DFT results

[r2SCAN+rVV10 shifted to the HSE06 gap] UP2S6 (space group P42/m): ordinary-ray index of refraction at a wavelength of 589 nm = 2.28, refractive index n_c at 589 nm = 2.48
[r2SCAN shifted to the HSE06 gap] Ba3Si6O9N4 (space group P3): ordinary-ray index of refraction at a wavelength of 589 nm = 1.77, refractive index n_c at 589 nm = 1.76
[r2SCAN+rVV10 shifted to the HSE06 gap] C4H6O7Sr (space group P21): RI at 589 nm (25° from the c axis) = 1.59, refractive index at 589 nm for light polarized at 17° to a = 1.59, n (E ∥ b, λ = 589 nm) = 1.60
[r2SCAN+U shifted to the HSE06 gap] CaNiPd3O8 (space group R-3m): ordinary-ray index of refraction at a wavelength of 589 nm = 2.68, refractive index n_c at 589 nm = 2.23
[r2SCAN+U shifted to the HSE06 gap] Cs2UCl2F4 (space group C2/m): RI at 589 nm (24° from the c axis) = 1.55, n (E ∥ b, λ = 589 nm) = 1.57, refractive index at 589 nm for light polarized at 20° to a = 1.61
[r2SCAN+U shifted to the HSE06 gap] NH4FeBP2O8(OH) (space group P21/c): n (E ∥ b, λ = 589 nm) = 1.64, refractive index at 589 nm for light polarized at 4° to a = 1.66, refractive index at 589 nm for light polarized nearly perpendicular to the ab plane = 1.68
[r2SCAN+rVV10 shifted to the HSE06 gap] BiTeAt (space group P3m1): ordinary-ray index of refraction at a wavelength of 589 nm = 5.44, refractive index n_c at 589 nm = 4.46
[r2SCAN shifted to the HSE06 gap] hexagonal promethium(III) oxide: ordinary-ray index of refraction at a wavelength of 589 nm = 2.07, refractive index n_c at 589 nm = 2.03
[r2SCAN+rVV10 shifted to the HSE06 gap] Li4AuI5 (space group R3m): ordinary-ray index of refraction at a wavelength of 589 nm = 2.23, refractive index n_c at 589 nm = 1.99
[r2SCAN shifted to the HSE06 gap] CdZnGe2P4 (space group I-4): ordinary-ray index of refraction at a wavelength of 589 nm = 3.69, refractive index n_c at 589 nm = 3.77
[r2SCAN shifted to the HSE06 gap] CsKPdF6 (space group P3m1): ordinary-ray index of refraction at a wavelength of 589 nm = 1.65, refractive index n_c at 589 nm = 1.62
[r2SCAN+rVV10 shifted to the HSE06 gap] C3H4N2S (space group Pbca): real part of the refractive index for E ∥ a at 589 nm = 1.86, n (E ∥ b, λ = 589 nm) = 1.91, refractive index n_c at 589 nm = 1.95
[r2SCAN shifted to the HSE06 gap] LiLaMo2O8 (space group I-4): ordinary-ray index of refraction at a wavelength of 589 nm = 2.15, refractive index n_c at 589 nm = 2.09 [expt.: LiLaMo2O8 (I41/a): refractive index 2.05 (single crystal, approximate, 2% Nd-doped laser crystal, listed for 1.06 um emission)]
[r2SCAN shifted to the HSE06 gap + SOC] CaBiS2Cl (space group C2/m): RI at 589 nm (43° from the c axis) = 2.42, refractive index at 589 nm for light polarized at 41° to a = 2.78, n (E ∥ b, λ = 589 nm) = 2.97
[r2SCAN shifted to the HSE06 gap + SOC] TlHgPF6 (space group Cm): refractive index n_c at 589 nm = 1.76, n (E ∥ b, λ = 589 nm) = 2.05, real part of the refractive index for E ∥ a at 589 nm = 2.17
[r2SCAN shifted to the HSE06 gap] La(SeO3)F (space group P21/m): n (λ = 589 nm, E nearly ⊥ bc) = 1.60, n (E ∥ b, λ = 589 nm) = 1.73, RI at 589 nm (10° from the c axis) = 1.77